At the r2SCAN level, the (110) surface of Cu2Ga2SeS3 (C2) shows a specific surface energy of 0.53 J m⁻².
At the r2SCAN level, the (010) surface of Ba4GaTaO8 (Cmmm) shows a specific surface energy of 0.49 J m⁻².
At the r²SCAN+rVV10 level, the (211) surface of CdAs2 (I4122) (remark: may be polar) shows a specific surface energy of 0.79 J m⁻².
At the PBEsol level, the (131) surface of Y6As5 (C2/m) shows a specific surface energy of 0.79 J m⁻².
At the r²SCAN+rVV10 level, the (01-11) surface of SrPa2O6 (P-3m1) shows a specific surface energy of 0.97 J m⁻².
According to r²SCAN+rVV10, the (10-10) surface of Lu3NiRhIn4 (P-6) (non-spin-polarized) has a specific surface energy of 1.47 J m⁻².
According to r²SCAN+rVV10, the (10-3) surface of CaBiO3 (P21/c) (remark: may be polar) has a specific surface energy of 1.00 J m⁻².
According to r2SCAN, the (10-10) surface of Lu2CoAl3 (P63/mmc) has a specific surface energy of 1.48 J m⁻².